{"compound": "amorphous In-Ga-Zn-O (In:Ga:Zn = 1:4:1)", "system": "Ga atom (bonded to 4 O at 1.80 to 1.88 Å), defect-free, quenched sample 6", "method": "r2SCAN", "remark": "such values missed their lab check; a learned potential made the glass", "quadrupole coupling C_Q of ⁷¹Ga [MHz]": -17.7, "field-gradient asymmetry η": 0.48}
{"compound": "Ga-Zn-O in the amorphous phase (Ga:Zn at. ratio 5:1)", "system": "Ga atom (bonded to 5 O; 2.51 Å from the defect) at interstitial H (charge -1; as a hydroxyl; nearest metals Zn at 2.5 Å, Ga at 2.5 Å, Zn at 2.6 Å, Ga at 2.8 Å and Ga at 3.0 Å)", "method": "r2SCAN", "remark": "such values missed their lab check; a learned potential made the glass; metals trap two of the electrons", "quadrupole coupling C_Q of ⁷¹Ga [MHz]": 24.6, "field-gradient asymmetry η": 0.24}
{"compound": "Ga-Zn-O in the amorphous phase (Ga:Zn at. ratio 2:1)", "system": "Ga atom (bonded to 4 O; 3.87 Å from the defect) at an O vacancy holding two H (charge +2; as one H on metal and a hydroxyl; the missing O was bonded to 2 Ga and 1 Zn; nearest metals Ga at 1.8 Å, Ga at 1.9 Å, Zn at 3.2 Å, Ga at 3.4 Å and Ga at 3.5 Å)", "method": "HSE06 on r²SCAN geometries", "remark": "such values missed their lab check; a learned potential made the glass", "quadrupole coupling C_Q of ⁷¹Ga [MHz]": -22.7}
{"compound": "amorphous In-Ga-Zn-O (In:Ga:Zn = 2:3:1)", "system": "Ga atom (bonded to 4 O; 3.07 Å from the defect) at interstitial H (charge +1; as a hydroxyl; nearest metals Zn at 2.5 Å, In at 2.7 Å, Zn at 2.7 Å, In at 2.8 Å and Ga at 3.1 Å)", "method": "LAK on r²SCAN geometries", "remark": "such values missed their lab check; a learned potential made the glass; includes a lasting rearrangement of the glass", "quadrupole coupling C_Q of ⁷¹Ga [MHz]": -9.7}
{"compound": "In-Ga-O in the amorphous phase (In:Ga at. ratio 1:5)", "system": "Ga atom (neighbours O at 1.87, 1.91, 1.91 and 1.95 Å; H at 1.74 Å; nearest metal Ga at 2.76 Å; 1.74 Å from the defect) at an O vacancy with two H 4.2 and 7.2 Å away (charge +2; as one H on metal and a hydroxyl; the missing O was bonded to 3 Ga; the metals nearest to the vacant site are Ga at 1.9 Å, Ga at 2.2 Å, Ga at 2.3 Å, Ga at 3.0 Å and Ga at 3.0 Å)", "method": "LAK on r²SCAN geometries", "remark": "such values missed their lab check; a learned potential made the glass", "quadrupole coupling C_Q of ⁷¹Ga [MHz]": 18.4, "field-gradient asymmetry η": 0.34}
{"compound": "In-Ga-O in the amorphous phase (In:Ga at. ratio 1:2)", "system": "Ga atom (bonded to 5 O; 3.67 Å from the defect) at an O vacancy holding one H (charge -1; as H on metal; the missing O was bonded to 1 In and 2 Ga; nearest metals Ga at 1.7 Å, Ga at 1.9 Å, In at 2.2 Å, In at 3.2 Å and Ga at 3.5 Å)", "method": "r2SCAN", "remark": "such values missed their lab check; a learned potential made the glass; the structure isn't a minimum in HSE06; metals trap two of the electrons, and in HSE06 such forms are almost never as stable as charge +1", "quadrupole coupling C_Q of ⁷¹Ga [MHz]": -24.2, "field-gradient asymmetry η": 0.57}
{"compound": "amorphous Ga₂O₃ (a-Ga₂O₃)", "system": "Ga atom (bonded to 4 O; 2.99 Å from the defect) at interstitial H (charge -1; as H on metal; nearest metals Ga at 1.6 Å, Ga at 1.8 Å, Ga at 2.8 Å, Ga at 2.9 Å and Ga at 3.0 Å)", "method": "r2SCAN", "remark": "such values missed their lab check; a learned potential made the glass; usually not the lowest form at this charge", "quadrupole coupling C_Q of ⁷¹Ga [MHz]": 21.9, "field-gradient asymmetry η": 0.67}
{"compound": "Ga-Zn-O in the amorphous phase (Ga:Zn at. ratio 1:1)", "system": "Ga atom (bonded to 4 O; 3.00 Å from the defect) at interstitial H (charge -1; as H on metal; nearest metals Zn at 1.7 Å, Zn at 1.7 Å, Ga at 2.6 Å, Ga at 3.0 Å and Zn at 3.4 Å)", "method": "r2SCAN", "remark": "such values missed their lab check; a learned potential made the glass; the structure isn't a minimum in HSE06; usually not the lowest form at this charge", "quadrupole coupling C_Q of ⁷¹Ga [MHz]": -24.0, "field-gradient asymmetry η": 0.74}
{"compound": "amorphous In-Ga-Zn-O (In:Ga:Zn = 3:2:1)", "system": "Ga atom (bonded to 4 O; to 5 O without the defect; 2.76 Å from the defect) at an O vacancy holding two H (charge +2; as one H on metal and a hydroxyl; the missing O was bonded to 1 In, 1 Ga and 1 Zn; nearest metals Zn at 1.9 Å, Ga at 1.9 Å, In at 2.3 Å, Ga at 3.3 Å and In at 3.7 Å)", "method": "HSE06 on r²SCAN geometries", "remark": "such values missed their lab check; a learned potential made the glass; the sign means little, as η is near 1", "quadrupole coupling C_Q of ⁷¹Ga [MHz]": -13.8}